At the HSEsol level, Ca3HfN6Zr2 (space group C2/m) shows a calculated direct band gap of 1.679 eV and a directionally averaged hole effective mass (harmonic mean) of 0.387 m_0. At the HSE level, the ordered PbSe0.75Te0.25(100) surface (space group P21/m) (d_slab = 10.1 Å) (remark: doubtful: the cells may differ in a second way, such as a distortion that only some of them made, so their differences needn't come from the stated change) shows a calculated direct band gap of 1.611 eV.